Calculated properties

At the ωB97M-V/SMD//B3LYP-D4 with no outer waters level, [PtBr(H2O)3]+ in aqueous media (square planar, singlet) shows an IAO partial charge of Pt of 0.81 e, an IAO charge on the Br ligand of -0.50 e, an average intrinsic atomic orbital (IAO) charge per coordinated water molecule of 0.23 e and an IAO charge on the most positive H of 0.458 e.